Hf0.5Zr0.5O2 in the orthorhombic Pbcn structure with 6.25% Ce substitution on the cation sublattice (epitaxial constraint: polar phase (001), biaxial strain -1%, orientation of lowest energy for this phase, 1 SQS, Hf15Zr15Ce2O64) was studied in r2SCAN+rVV10, where its volume per cation equals 36.96 Å^3 and its σ_in-plane, mean (+ tensile, − compressive) equals 0.8 GPa. Within r2SCAN+rVV10, polar Pca2₁ Hf0.5Zr0.5O2 containing Nd on 18.8% of cation sites together with compensating O-site vacancies on 4.69% of O sites (fully relaxed, single Hf13Zr13Nd6O61 SQS) (remark: the polar phase is strongly distorted) is found to have a volume per cation of 35.02 Å^3 and a mean polar displacement of the anions from their fluorite sites of 0.161 Å. Within r2SCAN+rVV10, polar Pca2₁ Hf0.5Zr0.5O2 containing Gd on 12.5% of cation sites together with compensating O-site vacancies on 3.12% of O sites ((001) film, in-plane biaxial strain 0%, a single quasi-random Hf14Zr14Gd4O62 configuration) is found to have a volume per cation of 34.42 Å^3, a mean polar displacement of the anions from their fluorite sites of 0.240 Å and a σ_in-plane, mean (+ tensile, − compressive) of 0.0 GPa. Within r2SCAN+rVV10, wurtzite Al0.67Sc0.33N with 8.33% B on the cation sublattice (film orientation (0001), -3% biaxial strain, single quasi-random Al28Sc16B4N48 supercell, lowest unconstrained path located for switching 48 formula units) is found to have a volume per cation site at the transition state of 22.49 Å^3, a transition-state c/a ratio of 1.665 and a calculated band gap (at the transition state) of 3.06 eV. wurtzite GaN with 25% Mg and 12.5% Nb on the cation sublattice (zero stress, single Ga30Mg12Nb6N48 SQS, lowest-energy unconstrained switching path found, 48 f.u. reversed) was studied in r2SCAN+rVV10, where its volume per cation site at the transition state equals 24.48 Å^3, its transition-state c/a ratio equals 1.614 and its calculated band gap (at the transition state) equals 1.71 eV. polar o-HfO2 co-doped on the cation sublattice with Sc (12.5%) and Nb (12.5%) (zero stress, single Hf24Sc4Nb4O64 SQS, lowest-energy unconstrained switching path found, 32 f.u. reversed) was studied in r2SCAN+rVV10, where its volume per cation site at the transition state equals 32.51 Å^3 and its calculated band gap (at the transition state) equals 3.44 eV. Within r2SCAN+rVV10, wurtzite AlN with 8.33% Zn and 8.33% Si on the cation sublattice ((0001) film, in-plane biaxial strain +3%, a single quasi-random Al40Zn4Si4N48 configuration) is found to have a volume per cation of 21.63 Å^3, a lattice constant ratio (c/a) of 1.533, a mean dimensionless internal parameter, u of 0.3890 and a σ_in-plane, mean (+ tensile, − compressive) of 12.5 GPa. polar Pca2₁ ZrO2 containing Al on 12.5% of cation sites together with compensating O-site vacancies on 3.12% of O sites (fully relaxed, single Zr28Al4O62 SQS) was studied in r2SCAN+rVV10 (remark: the polar phase is strongly distorted), where its volume per cation equals 33.34 Å^3 and its mean polar displacement of the anions from their fluorite sites equals 0.171 Å. Within r2SCAN+rVV10, wurtzite Al0.67Sc0.33N with La on 16.7% of the cation sites ((0001) film at -3% biaxial strain, one quasi-random Al24Sc16La8N48 cell) is found to have a volume per cation of 25.43 Å^3, a lattice constant ratio (c/a) of 1.613, a mean dimensionless internal parameter, u of 0.3850 and a σ_in-plane, mean (+ tensile, − compressive) of -5.9 GPa. Within r2SCAN+rVV10, polar orthorhombic (Pca21) HfO2 with Sc on 3.12% of the cation sites and Ta on 3.12% of the cation sites (stress-free, one quasi-random Hf30ScTaO64 cell) is found to have a volume per cation of 33.01 Å^3 and a mean polar displacement of the anions from their fluorite sites of 0.286 Å. Within r2SCAN+rVV10, wurtzite GaN with 8.33% Gd on the cation sublattice ((0001) film, in-plane biaxial strain +1%, a single quasi-random Ga44Gd4N48 configuration) is found to have a volume per cation of 23.97 Å^3, a lattice constant ratio (c/a) of 1.587, a mean dimensionless internal parameter, u of 0.3821 and a σ_in-plane, mean (+ tensile, − compressive) of 3.7 GPa. Within r2SCAN+rVV10, t-ZrO2 (space group P42/nmc) co-doped with 3.12% Gd and 3.12% Sc on cation sites plus 1.56% compensating V_O per O site (fully relaxed, single Zr30GdScO63 SQS) is found to have a volume per cation of 33.63 Å^3. Within r2SCAN+rVV10, antipolar o-ZrO2 (Pbca) with Si substituted at 6.25% of the cation sites (epitaxial constraint: polar phase (111), biaxial strain 0%, orientation of lowest energy for this phase, 1 SQS, Zr30Si2O64) is found to have a volume per cation of 33.47 Å^3 and a σ_in-plane, mean (+ tensile, − compressive) of 1.5 GPa. Hf0.5Zr0.5O2 + 6.25 at.% La (cation basis), orthorhombic Pbca, antipolar, with 1.56% of O sites empty to balance the dopant charge (epitaxial constraint: polar phase (111), biaxial strain +1%, orientation of lowest energy for this phase, 1 SQS, Hf15Zr15La2O63) was studied in r2SCAN+rVV10, where its volume per cation equals 34.30 Å^3 and its σ_in-plane, mean (+ tensile, − compressive) equals 3.5 GPa. t-HfO2 (space group P42/nmc) co-doped with 6.25% Al and 6.25% Sc on cation sites plus 3.12% compensating V_O per O site (fully relaxed, single Hf28Al2Sc2O62 SQS) was studied in r2SCAN+rVV10 (remark: the tetragonal cell is distorted, and is tetragonal only on average), where its volume per cation equals 32.72 Å^3. Within r2SCAN+rVV10, wurtzite GaN with 25% Sc on the cation sublattice, the Sc atoms occupying only every other basal plane (Ga36Sc12N48 cell relaxed to zero stress, P reversal in 48 f.u., lowest-energy path obtained with no constraints imposed) is found to have a volume per cation site at the transition state of 24.58 Å^3, a transition-state c/a ratio of 1.617 and a calculated band gap (at the transition state) of 2.28 eV. tetragonal (P42/nmc) Hf0.5Zr0.5O2 with Y on 6.25% of the cation sites and compensating vacancies on 1.56% of the O sites (clamped to the polar phase's (001) plane at -3% biaxial strain, in its own lowest orientation, one quasi-random Hf15Zr15Y2O63 cell) was studied in r2SCAN+rVV10, where its volume per cation equals 32.66 Å^3 and its σ_in-plane, mean (+ tensile, − compressive) equals -9.3 GPa. Within r2SCAN+rVV10, layered hexagonal (held flat) GaN with Li on 4.17% of the cation sites and Zr on 8.33% of the cation sites (stress-free, one quasi-random Ga42Zr4Li2N48 cell) is found to have a volume per cation of 22.70 Å^3 and a lattice constant ratio (c/a) of 1.399. HfO2 in the orthorhombic Pbcn structure with 6.25% Ce substitution on the cation sublattice (epitaxial constraint: polar phase (001), biaxial strain 0%, orientation of lowest energy for this phase, 1 SQS, Hf30Ce2O64) was studied in r2SCAN+rVV10, where its volume per cation equals 37.18 Å^3 and its σ_in-plane, mean (+ tensile, − compressive) equals 4.6 GPa. centrosymmetric orthorhombic (Pbcn) HfO2 with Y dopants on 12.5% and Ta dopants on 12.5% of the metal sites (fully relaxed, single Hf24Y4Ta4O64 SQS) was studied in r2SCAN+rVV10, where its volume per cation equals 36.75 Å^3. Within r2SCAN+rVV10, layered hexagonal GaN doped with 8.33 cat% La, held flat (Ga44La4N48 SQS supercell, one configuration, coherent with wurtzite (0001) at +2% biaxial strain) is found to have a volume per cation of 23.85 Å^3, a lattice constant ratio (c/a) of 1.514 and a σ_in-plane, mean (+ tensile, − compressive) of -6.3 GPa. Within r2SCAN+rVV10, monoclinic (P21/c) HfO2 with Sc on 12.5% of the cation sites and compensating vacancies on 3.12% of the O sites (clamped to the polar phase's (111) plane at +2% biaxial strain, in its own lowest orientation, one quasi-random Hf28Sc4O62 cell) is found to have a volume per cation of 33.27 Å^3 and a σ_in-plane, mean (+ tensile, − compressive) of -2.2 GPa. wurtzite Al0.75Sc0.25N with O on 6.25% of the anion sites and compensating vacancies on 2.08% of the cation sites (stress-free, one quasi-random Al35Sc12N45O3 cell) was studied in r2SCAN+rVV10, where its volume per cation equals 22.46 Å^3, its lattice constant ratio (c/a) equals 1.552 and its mean dimensionless internal parameter, u equals 0.3931. Within r2SCAN+rVV10, hexagonal wurtzite ZnO ((0001)-oriented film at -3% biaxial strain, lowest unconstrained polarization-switching path found for 48 formula units) is found to have a volume per cation site at the transition state of 23.26 Å^3, a transition-state c/a ratio of 1.754 and a calculated band gap (at the transition state) of 1.14 eV. polar orthorhombic (Pca21) Hf0.5Zr0.5O2 with Sn on 6.25% of the cation sites and uncompensated vacancies on 1.56% of the O sites (stress-free, one quasi-random Hf15Zr15Sn2O63 cell, uniform polarization reversal with the polar and spacer layers swapping roles) was studied in r2SCAN+rVV10 (remark: another path to the same state is lower), where its volume per cation site at the transition state equals 35.66 Å^3 and its calculated band gap (at the transition state) equals 3.18 eV. Within r2SCAN+rVV10, P21/c HfO2 with 3.12% of the cations replaced by Ba, charge-balanced by O vacancies at 1.56% site concentration (epitaxial constraint: polar phase (001), biaxial strain +2%, orientation of lowest energy for this phase, 1 SQS, Hf31BaO63) is found to have a volume per cation of 34.67 Å^3 and a σ_in-plane, mean (+ tensile, − compressive) of -0.8 GPa. halite-type AlN with indium replacing 25% of the host cations (fully relaxed, single Al36In12N48 SQS) was studied in r2SCAN+rVV10, where its volume per cation equals 18.81 Å^3. Within r2SCAN+rVV10, Pca21-phase ZrO2 with yttrium on 6.25% of its cation sites, 1.56% of its O sites vacant to compensate and a further 1.56% vacant without compensation (σ = 0, Zr30Y2O62 SQS (one configuration), homogeneous P reversal through Pbcm, O anions traversing the metal planes) is found to have a volume per cation site at the transition state of 33.22 Å^3 and a calculated band gap (at the transition state) of 1.11 eV. Within r2SCAN+rVV10, tetragonal (P42/nmc) ZrO2 with Y on 6.25% of the cation sites and compensating vacancies on 1.56% of the O sites (stress-free, one quasi-random Zr30Y2O63 cell) is found to have a volume per cation of 33.69 Å^3. Within r2SCAN+rVV10, Hf0.5Zr0.5O2:Ti (Pca2₁, Ti on 6.25% of cation sites) (film orientation (111), 0% biaxial strain, single quasi-random Hf15Zr15Ti2O64 supercell, lowest unconstrained path located for switching 32 formula units) is found to have a volume per cation site at the transition state of 33.40 Å^3 and a calculated band gap (at the transition state) of 3.79 eV. Within r2SCAN+rVV10, polar orthorhombic (Pca21) Hf0.5Zr0.5O2 with Al on 3.12% of the cation sites, Ga on 3.12% of the cation sites and compensating vacancies on 1.56% of the O sites (stress-free, one quasi-random Hf15Zr15AlGaO63 cell, uniform polarization reversal through the tetragonal structure) (remark: the tetragonal structure is distorted) is found to have a volume per cation site at the transition state of 33.49 Å^3 and a calculated band gap (at the transition state) of 4.02 eV. wurtzite AlN with 8.33% Mg and 8.33% Si on the cation sublattice ((0001) film, in-plane biaxial strain +3%, a single quasi-random Al40Mg4Si4N48 configuration) was studied in r2SCAN+rVV10, where its volume per cation equals 21.70 Å^3, its lattice constant ratio (c/a) equals 1.526, its mean dimensionless internal parameter, u equals 0.3904 and its σ_in-plane, mean (+ tensile, − compressive) equals 12.2 GPa.